First-principles data

Within PBEsol on HSE06 geometries, Ti on Ge's site in alpha-quartz GeO2 (P3121) (charge +1, spin 1/2, about C1 symmetry, nucleus: Ge with 4 O at 1.73 to 1.76 Å, 4.22 Å from the atom with the most spin) (remark: a lower, rearranged state exists; the isotropic part lacks core polarization) is found to have an isotropic ⁷³Ge hyperfine constant of 2.19 MHz and an anisotropic ⁷³Ge hyperfine coupling constant b (A∥ = a + 2b) of -0.04 MHz. Within hybrid DFT (HSE06), the v_{Ge}-H_{i} associate in alpha-Ge (at the measured lattice, charge -2, spin 1/2, about Cs symmetry, nucleus: Ge with 4 Ge at 2.45 to 2.46 Å, 4.27 Å from the atom with the most spin, mean of 2 alike) (remark: probably depends on the cell's size; sensitive to the k-mesh; the isotropic part lacks core polarization) is found to have an isotropic ⁷³Ge hyperfine constant of -4.12 MHz and an anisotropic ⁷³Ge hyperfine coupling constant b (A∥ = a + 2b) of -1.21 MHz.